{"compound": "titanium disilicide", "space_group": "Fddd", "system": "interstitial He (He_i) diffusion", "method": "RPBE on rescaled r2SCAN geometries", "remark": "not checked against measurements", "activation barrier for 3D migration neglecting zero-point vibrational energy [eV]": 0.22, "E_m for 3D diffusion (incl. r2SCAN ZPE) [eV]": 0.18}
{"compound": "a-In–Ga–Zn–O with cation ratio In:Ga:Zn = 10:1:1", "system": "In atom (bonded to 6 O; 3.35 Å from the defect) at an O vacancy (charge +2; the missing O was bonded to 2 In and 1 Zn; nearest metals In at 2.1 Å, Zn at 2.2 Å, In at 2.6 Å, In at 3.3 Å and In at 3.4 Å)", "method": "LAK on r2SCAN geometries", "remark": "such values missed their lab check, which had only other elements; a learned potential made the glass", "C_Q (e²qQ/h) of ¹¹⁵In [MHz]": 146}
{"compound": "a-HfO2 with a surface OH coverage of 6.7 per nm²", "system": "bis(ethylcyclopentadienyl)ruthenium adsorbed on a full inhibitor layer of acetic acid (bound by AcOH + OH* → C2H3O2* + H2O; 6.7 per nm²), less one molecule per cell,, 1.19 nm² cell, gas at 10 Pa", "method": "transition-state theory on optB88-vdW//r2SCAN+rVV10", "remark": "not checked against measurements; one patch of a glass that a learned potential made; with estimated vibrations", "log10 θ_eq of the intact molecule at 250 °C, neglecting reactions": -6.9}
{"compound": "clean Ru(0001) surface", "system": "reaction BuNH2 → C4H10N* + H* (by C-H scission; BuNH2 = butylamine), 1.01 nm² cell, gas at 10 Pa", "method": "transition-state theory on r2SCAN+rVV10", "remark": "this method missed its lab check on sticking probabilities; assumes that the H is carried off", "log₁₀ of the net reaction rate per surface site (s⁻¹) at 150 °C, side reactions ignored": 4.5, "log₁₀ of the net reaction rate per surface site (s⁻¹) at 250 °C, side reactions ignored": 4.4, "log₁₀ of the net reaction rate per surface site (s⁻¹) at 350 °C, side reactions ignored": 4.4, "log₁₀ of the net reaction rate per surface site (s⁻¹) at 450 °C, side reactions ignored": 4.4}
{"compound": "a-In–Ga–Zn–O with cation ratio In:Ga:Zn = 4:2:3", "system": "O atom (bonded to 2 In, 1 Ga and 1 Zn; 3.67 Å from the defect) at interstitial H (charge -1; as a hydroxyl; nearest metals Zn at 2.5 Å, Zn at 2.5 Å, In at 2.6 Å, In at 2.9 Å and In at 3.0 Å)", "method": "LAK on r2SCAN geometries", "remark": "such values missed their lab check; a learned potential made the glass; it may ionize in a larger cell; metals trap two of the electrons, and in HSE06 such forms are almost never as stable as charge +1", "¹⁷O QCC (C_Q) [MHz]": 2.20}
{"compound": "porous carbon-doped oxide (SiCOH) with a methyl-to-silicon ratio of 2:3 (Si27C18O45H54 supercell)", "system": "one HF molecule, at one cell's lowest site, centred 2.65 Å from the nearest atom of the undisturbed glass, closest contact H to O 1.66 Å, at rest", "method": "r2SCAN+rVV10", "remark": "the glass is a bond-switching model", "sum of the net Bader charges of the molecule's atoms [e]": -0.04, "bond distance within the molecule [angstrom]": 0.954, "max. glass-atom displacement [angstrom]": 0.15, "distortion energy of the glass matrix [eV]": 0.04}
{"compound": "ScAl7N8", "space_group": "Cm", "system": "Sc-site Ge, an ordered alloy, with the pure elements as reservoirs", "method": "HSE06", "remark": "a hybrid suits this metal reservoir poorly; not checked against measurements", "formation energy with the Fermi level at midgap [eV]": 2.36, "q minimizing the formation energy E_f(q) at E_F = E_g/2 above the VBM [e]": 1, "E_f(q = +1, E_F = E_VBM) [eV]": -0.33}
{"compound": "4H-SiC(0001), with one H on each top Si atom, after adsorbing 8.1 H per nm²", "system": "removal of one surface atom as SiH4(g), 0.98 nm² cell", "method": "HSE06//r2SCAN+rVV10", "remark": "not checked against measurements; a rebuilt layer, which a real surface needn't reach; an upper bound; on the hexagonally stacked one of this polytype's two terraces", "lowest removal energy found among the sites, with any ligands supplied by the surface [eV]": 2.43}
{"compound": "H-terminated Si(100)-(2×1) (one H per dimer atom)", "system": "Cl atom (bonded to Si of the surface) of reacted ClF3 (split into Cl (on Si) and 3 × F (on Si)), coverage 0.85 per nm²", "method": "PBEsol ΔSCF on r2SCAN+rVV10 geometries", "remark": "other products may be lower", "Cl 2p3/2 binding energy (referenced to the vacuum level of the adsorbate-free surface, calibrated to one measured line) [eV]": 203.79}
{"compound": "SiClI3* → SiClI2* + I* on the Si-terminated NiSi2(111) surface", "method": "harmonic transition-state theory on r2SCAN+rVV10//rev-vdW-DF2", "remark": "the same calculation in rev-vdW-DF2 missed its lab check on barriers", "log10(k_f/s⁻¹) at 200 °C": 8.2, "log10(k_f/s⁻¹) at 300 °C": 9.1, "log10(k_f/s⁻¹) at 400 °C": 9.7, "log10 of the backward rate constant in site⁻¹ s⁻¹ at 300 °C and unit coverages": -3.4, "common logarithm of the reaction probability per molecule striking the surface from the gas at 300 °C": -2.6}
{"compound": "Ir(cyclo-CCHCHCHCH)(C2H4)2* → Ir(C2H4)2* + cyclo-CCHCHCHCH* on Ir(211)", "method": "RPBE//rev-vdW-DF2", "remark": "this method puts whole depositions too far uphill", "ΔE_rxn (species adsorbed separately) [eV]": 0.18}
{"compound": "appearance of Br⁺ from gaseous GeH2Br2 under electron impact (co-products: GeH2Br + 2 e⁻)", "method": "B2GP-PLYP-D3(BJ)//ωB97X-D3(BJ)", "remark": "not checked against measurements", "thermochemical threshold E_th(0 K) [eV]": 15.10}
{"compound": "ionization of the monoanion [Ir(OH)4(H2O)2]⁻ to the dianion [Ir(OH)5(H2O)]²⁻ and H⁺ in aqueous media", "method": "PBE0-D3(BJ)/SMD//B3LYP-D4 with 12 explicit outer waters", "remark": "the same calculation in ωB97M-V/SMD missed its lab check; the method's mean absolute error on like measurements is 2.2 log units", "acid dissociation constant (pKa) at 25 °C": 9.8}
{"compound": "α-Al2O3", "space_group": "R-3c", "system": "Ge on Al's site next to a vacancy of Al, charge -2, atom: O with 3 Al at 1.76 to 1.84 Å, 2.1 Å from the defect", "method": "HSE06 ΔSCF on r2SCAN geometries", "remark": "such values missed their lab check", "O 1s core-level shift (CLS) referenced to the ideal bulk crystal [eV]": -1.67}
{"compound": "zirconium interstitial in amorphous Ta2N", "system": "relaxed from the largest voids, mean over sites", "method": "RPBE on r2SCAN geometries", "remark": "the same calculation in r2SCAN missed its lab check; a learned potential made the glass; other atoms move most in some hops; the glass settled further at some sites; single hops understate the barrier to diffusion", "min E_m (single hop) [eV]": 2.26, "transition-state solution energy for the easiest hop, relative to bulk zirconium [eV]": 1.71}
{"compound": "paired Y_Zr and V_O at the 180° DW on (010) in o-ZrO2 (Pca2_1)", "system": "with the tetragonal pattern reversed and the polar layers in register, which is locally Pbca, charge +1, defect at (0, 0, 0) and (-0.25, -0.25, 0.25) of the non-polar parent's cell, 3-fold O site, one defect per 54 Å² of wall", "method": "LDA on r2SCAN+rVV10 geometries", "remark": "not checked against measurements; uncorrected for its images' field, which can attract the wall; the defect changes its form as the wall passes", "magnitude of ΔE between the domains on either side of the wall [eV]": 0.000}
{"compound": "zinc-blende boron phosphide", "system": "B-site In, neutral, 1e20 defects/cm³", "method": "HSE06 (partly with r2SCAN force constants) + T-matrix and Boltzmann transport", "remark": "the same calculation in r2SCAN missed its lab check; from a small supercell, whose images affect the defect strongly", "κ_lat at 300 K with the defects modeled as pure mass disorder [W/mK]": 151, "LTC at 300 K with the defect modelled solely by changes in interatomic force constants [W/mK]": 258}
{"compound": "single-silanol-terminated (101) surface of α-cristobalite SiO2 with a hydroxyl density of 4.9 nm⁻²", "system": "etch step (*O)3HfF + HCl(g) → (*O)2HfClF···*OH (HCl adding across the Hf-O back bond; Hf in place of the reacting Si atom), 1.63 nm² cell", "method": "HSE06-D3(BJ)//r2SCAN+rVV10 with a ωB97M-V cluster correction", "remark": "not checked against measurements; a lower adsorbed state, with the proton already passed, may exist", "E_ads of the reactant (negative if bound) [eV]": -0.49}
{"compound": "ZrTi2H4", "space_group": "Fd-3m", "system": "r2SCAN structure", "method": "HSE06", "remark": "its Fermi surface is small, so slight doping could change this greatly; this method found a gap on its coarse mesh, which may be false", "mean Fermi velocity v_F [×10⁵ m/s]": 4.78}
{"compound": "a-HfO2/a-InGaZnO4 interface with a nearby oxygen vacancy", "system": "0.7 Å into the amorphous HfO2 from interface 2, total charge +2, reaction: H in the O vacancy + H on a nearby anion → the vacancy + H2", "method": "HSE06", "remark": "one path at one site in one model; the reactants have a lower arrangement; not checked against measurements", "forward activation energy [eV]": 0.46, "energy of the final state relative to the initial state [eV]": 0.14}
{"compound": "gas-phase dissociative ionization e⁻ + Htriaz → triaz + H⁺ + 2 e⁻", "system": "parent molecule: 1,3-diisopropyltriazene, triaz: the neutral radical of the 1,3-diisopropyltriazenido ligand", "method": "ωB97M-V//ωB97X-D3(BJ)", "thermochemical threshold E_th(0 K) [eV]": 17.37}
{"compound": "amorphous In-Ga-Zn oxide (In:Ga:Zn = 4:1:1)", "system": "In atom (neighbours O at 2.04, 2.07, 2.10, 2.12 and 2.23 Å; nearest metal In at 3.19 Å; 2.45 Å from the defect) at an O vacancy (charge +1; the missing O was bonded to 3 In and 1 Zn; nearest metals In at 2.0 Å, In at 2.3 Å, Zn at 2.4 Å, In at 2.4 Å and Zn at 3.2 Å)", "method": "r²SCAN", "remark": "not checked against measurements; a learned potential made the glass; it may ionize in a larger cell; this method's Ga and In couplings were 30 to 70% too small in two measured radicals; the isotropic part lacks core polarization; this form is never the stable one in HSE06", "¹¹⁵In isotropic hyperfine coupling constant [MHz]": 113, "¹¹⁵In A-tensor principal value (smallest by absolute value) [MHz]": 111, "principal hyperfine parameter A_ii of ¹¹⁵In (second largest in magnitude) [MHz]": 111, "¹¹⁵In hyperfine coupling tensor principal component (largest in magnitude) [MHz]": 116}
{"compound": "the gas-phase ligand exchange MoO2I2 + SiH2Cl2 → MoH(O)2I + SiHCl2I", "method": "transition-state theory with Eckart tunneling on ωB97M-V//ωB97X-D3(BJ)", "remark": "not checked against measurements", "log10(k_∞/k_coll) at 100 °C": -21.0, "log10(k_∞/k_coll) at 200 °C": -17.9, "log10(k_∞/k_coll) at 300 °C": -15.8, "log10(k_∞/k_coll) at 400 °C": -14.4}
{"compound": "amorphous In-Ga oxide (In:Ga = 2:1)", "system": "O atom (neighbours Ga at 1.84 Å (which has 3 O), Ga at 1.85 Å (4 O), In at 2.23 Å (5 O); 2.95 Å from the defect) at an O vacancy (charge +1; the missing O was bonded to 1 In and 2 Ga; nearest metals Ga at 1.8 Å, Ga at 2.1 Å, In at 2.3 Å, In at 3.1 Å and In at 3.5 Å)", "method": "LAK on r2SCAN geometries", "remark": "not checked against measurements; a learned potential made the glass; it may ionize in a larger cell; this form is never the stable one in HSE06", "¹⁷O Fermi contact term [MHz]": -50.1, "¹⁷O hyperfine principal value (smallest in magnitude) [MHz]": -40.5, "intermediate-magnitude ¹⁷O A-tensor principal component [MHz]": -40.6, "¹⁷O hyperfine coupling A_zz (largest-magnitude principal value) [MHz]": -69.2}